First-principles data

Task: estimate the GGA-PBEsol result for vanadium at the Si position in 4H-silicon carbide in P63mc, hexagonal (4H polytype, quasi-cubic (k) Si site, charge -1, 2 unpaired electrons) (remark: from a small supercell, whose images affect the defect strongly; sensitive to a small gap between the defect's levels).
Answer: stretching force constant between V and C (the 3 nearest C) 10.1 eV/Å² and stretching force constant between V and C (the 4th nearest C) 7.5 eV/Å²